Simulation summary

| Formula | Case | Method | Remark | log₁₀ of the desorption rate coefficient in s⁻¹ at 200 °C | log₁₀ of the desorption rate coefficient in s⁻¹ at 300 °C | log₁₀ of the desorption rate coefficient in s⁻¹ at 400 °C |
|---|---|---|---|---|---|---|
| Rh(acac)3* on the Rh(100) surface | acac: acetylacetonate | detailed balance with unit sticking on rev-vdW-DF2 | this method missed its lab check on binding energies | -9.2 | -3.7 | 0.0 |